* a single Al adatom on Al(111) with Pb in a quarter of its top layer: r²SCAN+rVV10 (remark: not checked against measurements; the adatom is metastable, as it's lower once it enters or rearranges the surface; the added element's arrangement is assumed) exchange diffusion barrier with a surface atom 0.556 eV